MS-PBEl gives Cu substituting for Mg in MgFe2 (Fd-3m, No. 227) (on 1 of 8 sublattice sites) a DOS near EF (about ±0.4 eV) of 0.868 states/eV per atom, a spin polarization around the Fermi energy of -22.39 %, a total magnetic moment per cell of 33.1 μB and a highest spin moment of any atom of 2.130 μB.

hybrid DFT (HSE06) gives Mo substituting for Sc (5-fold site) in Sc5Te3 (P63/mcm) (1 in 20) a DOS near EF (about ±0.4 eV) of 0.614 states/eV per atom.

optB88-vdW gives a neutral N interstitial in Mg2TiSn (P4/mmm) (32-atom cell) a DOS near EF (about ±0.4 eV) of 0.722 states/eV per atom.

hybrid DFT (HSE06) predicts that a neutral C self-interstitial in Zr8CO3 (C2/m, No. 12) (supercell size: 36 atoms) has a DOS near EF (about ±0.4 eV) of 0.338 states/eV per atom.